DFT results

pristine Si(001)(2×1), band of the scissor of AsH2 bonded to Si (one mode per cell) at the reacting site after the step AsH3(g) → AsH2* + H* (at the two atoms of one dimer (bare Si and bare Si)), cell covering 2.4 square nanometres by GGA-PBEsol (remark: not checked against measurements; the product may have lower forms; rough, from few k-points) -> total in-plane IR intensity per cell (both components added) 32 km/mol
amorphous SiO2 with 2.1 OSiMe3 and 2.1 OH per nm², band of the rock of CH3 bonded to Si (mixed with the bend of OH bonded to Si; antisymmetric Si-C stretch of CH3 bonded to Si; the highest in wavenumber of 3 such; 11 modes per cell), 1.5 nm² cell by rev-vdW-DF2 (remark: not checked against measurements; one small patch, and a learned potential made the glass) -> per-cell infrared absorption intensity for light polarized normal to the surface 190 km/mol
β-Si3N4(0001) with 6.0 NH2 and 6.0 NH per nm², band of the wag of SiH2 bonded to I and N (one mode per cell) at the reacting site after the step N-H* + SiH2I2 → N-SiH2I* + HI, 1.5 nm² cell by r²SCAN+rVV10 (remark: not checked against measurements; the product may have lower forms) -> per-cell infrared absorption intensity for light polarized normal to the surface 36 km/mol